FeB4 (space group Pnnm), Al substituting for Fe, 1 in 8 / optB88-vdW / density of states within about 0.4 eV of the Fermi level: 0.336 states/eV per atom